Calculated properties

Formula, Space group, Case, Method, Remark, Result
rhombohedral Sb2Te3, R-3m, interstitial Si, r2SCAN+rVV10 with HSE06 band edges + a hydrogenic model with r2SCAN's band mass, "an unsure finite-size correction; a lower state may be missing; spin-orbit coupling matters here, and is left out; this method missed its lab check", transition level above valence band (+2/+1) 0.43 eV; transition level below conduction band (+2/+1) 0.00 eV; transition level above valence band (+1/0) 0.43 eV; transition level below conduction band (+1/0) 0.00 eV
4H-silicon carbide, -, Ruᵢ defect, r2SCAN with HSE06 band edges, a lower state may be missing; less sure for a partly filled d or f shell; the host's gap may be too narrow, transition level above valence band (-1/-2) 2.58 eV; transition level below conduction band (-1/-2) 0.55 eV
corundum (alumina), -, "V_Al defect, N↑ − N↓ equivalent to 3 μB at q = +2 and 2 μB at q = +1", HISS, the same atoms are lower as another defect; this method missed its lab check, transition level above valence band (+2/+1) 1.23 eV; transition level below conduction band (+2/+1) 8.22 eV
zinc-blende GeSi, F-43m, Rh on Ge's site, DD-RSH-CAM, less sure for a partly filled d or f shell; not converged with the cell's size, transition level above valence band (+1/0) 0.31 eV; transition level below conduction band (+1/0) 0.70 eV; transition level above valence band (0/-1) 0.67 eV; transition level below conduction band (0/-1) 0.34 eV